Simulation summary

formula; symmetry; method; E_f [eV per atom]; measured
Rh2O3; Pbca; DFT-r2SCAN; -0.9; Rh2O3 (phase not stated): formation enthalpy = -383 kJ/mol (298 K)